LDA gives RbNa₂P in #225 an electron effective mass m* of 0.09 m_e.
LDA gives ScNaSSe in R3m an electron effective mass m* of 0.86 m_e.